First-principles data

Calculations on Ba2RbIO6 [R-3] with r2SCAN yield a V/N of 17.3 A^3/atom. With r2SCAN, we obtain for InMo6Ta6Mg4GeC9 [P1] a V/N of 13.8 A^3/atom.